Compound & Theory & Relaxation energy for the first trapped electron [eV] & Photoionization energy of the first trapped electron [eV] & Binding energy E$_{bind}$ [eV] \\
\hline
polar HfO$_2$ with an O$_{3c}$ vacancy next to Sc (Δμ(O) = −2.6 eV) & VASP (HSE06 single points, Freysoldt) & 1.14 & 3.24 & 0.906 \\